Simulation summary

Si₃Se₄ (space group Pbam), uniaxially strained by +1.6% along [010] / r2SCAN meta-GGA / largest Si–ligand distance in the first coordination shell: 3.066 angstrom / average transverse strain: 0.314 %
HfSi₂GeO₈ (space group Cmm2) / r2SCAN meta-GGA / largest Si–ligand distance in the first coordination shell: 1.907 angstrom
ordered Ge₀.₂₅Si₀.₇₅ (space group Cmcm) / r2SCAN meta-GGA / largest Si–ligand distance in the first coordination shell: 2.404 angstrom
ordered Ge₀.₇₅Si₀.₂₅ (space group Pmma), biaxial ε_∥ = +1.5%, (010) plane / r2SCAN meta-GGA / largest Si–ligand distance in the first coordination shell: 2.439 angstrom / strain along the (010) plane normal: -0.567 %
Si₇C (space group Pmm2), uniaxially strained by -1.6% along [100] / r2SCAN meta-GGA / largest Si–ligand distance in the first coordination shell: 2.402 angstrom / average transverse strain: 0.275 %
Si₃C (space group Imm2), biaxial ε_∥ = -1.5%, (001) plane / r2SCAN meta-GGA / largest Si–ligand distance in the first coordination shell: 2.286 angstrom / strain along the (001) plane normal: 0.656 %
Li₃Ti₃Ir₃SnSi₂ (space group Imm2), biaxial ε_∥ = +2.25%, (100) plane / HSE06 hybrid DFT / largest Si–ligand distance in the first coordination shell: 2.677 angstrom / strain along the (100) plane normal: -1.351 %
ordered Ba₀.₅Sr₂.₅SiO₅ (space group Fmm2), biaxial ε_∥ = -2.4%, (001) plane / r2SCAN meta-GGA / largest Si–ligand distance in the first coordination shell: 1.635 angstrom / strain along the (001) plane normal: 2.304 %
ordered Ge₀.₅Si₂.₅C (space group Amm2), P = 1.5 GPa / r2SCAN meta-GGA / largest Si–ligand distance in the first coordination shell: 2.286 angstrom / volumetric strain: -1.127 %
ordered ZnSi₀.₇₅Ge₀.₂₅N₂ (space group P1) / r2SCAN meta-GGA / largest Si–ligand distance in the first coordination shell: 1.759 angstrom
beta-ZrSi (space group Cmcm), +3% biaxial strain in the (010) plane / r2SCAN meta-GGA / largest Si–ligand distance in the first coordination shell: 2.915 angstrom / strain along the (010) plane normal: -1.210 %
ordered Au₂Sn₀.₅Si₀.₅Bi₂ (space group Pm), biaxial ε_∥ = -0.75%, (001) plane / DFT (PBEsol) / largest Si–ligand distance in the first coordination shell: 2.492 angstrom / strain along the (001) plane normal: 1.089 %
Ag₂SiSe₃ (space group P2₁/c), uniaxially strained by -1.2% along [010] / HSE06 hybrid DFT / largest Si–ligand distance in the first coordination shell: 2.324 angstrom / average transverse strain: 0.439 %
Cu₂ZnSiS₂Se₂ (space group Fmm2), P = 2 GPa / HSE06 hybrid DFT / largest Si–ligand distance in the first coordination shell: 2.269 angstrom / volumetric strain: -2.557 %
ordered Sn₀.₂₅Si₀.₂₅Ge₀.₅ (space group Fmm2) / r2SCAN meta-GGA / largest Si–ligand distance in the first coordination shell: 2.567 angstrom